First-principles data

Calculations on the initial uptake of bis(tert-butylimido)bis(dimethylamido)molybdenum after the inhibitor aniline (100 Pa; a layer with a one-molecule gap in each cell wherever it stays) on bare W(110) versus amorphous Si3N4 with 4.3 NH2 and 4.3 NH per nm² (precursor at 10 Pa) with transition-state theory on rev-vdW-DF2//r2SCAN+rVV10 (no better than guessing on published processes) (remark: this method missed its lab check on sticking probabilities; first steps on ideal surfaces, not a film's selectivity; one patch of a glass that a learned potential made; the limits are for a further step that takes 1 s or no time; the slab has a lower form; this approach missed its lab check on selectivity; uptake on W(110) may be too high) yield a lower limit of log10 of the uptake-rate ratio W(110)/Si$_3$N$_4$ at 350 °C of 6.0 and a maximum log10 ratio of uptake rates, W(110) over Si$_3$N$_4$, at 350 °C (upper bound) of 7.6.